{"formula": "W₂STe₃", "sg": "#164", "xc": "PET-OMAD-S (machine-learned potential)", "remark": "doubtful: it includes the strain energy of another functional's geometry", "ΔE_f [eV atom⁻¹]": -0.21}